Simulation summary

DFT-HSE06 gives an O self-interstitial in m-HfO₂ (total magnetic moment 0 μB for q = +2 and 1 μB for q = +1) (remark: a lower electronic state was found; the carrier changes its orbital on the way; the host also self-traps holes; such barriers missed their lab check, and real ones can be far lower) a classical h⁺ capture barrier (CCD curve crossing, q_initial = +1) of 0.21 eV. DFT-r2SCAN predicts that As on Si's site in beta-Si3N4 [P63/m] (net spin 1 μB at charge 0 and 0 μB at charge -1, in a metastable form at charge 0) (remark: it has rearranged away from the named sites; one charge is never the lowest (negative U); such barriers missed their lab check, and real ones can be far lower) has a classical e⁻ capture barrier (CCD curve crossing, q_initial = 0) of 2.22 eV and a non-radiative hole-capture barrier by Marcus theory, starting from charge state -1 of 0.04 eV.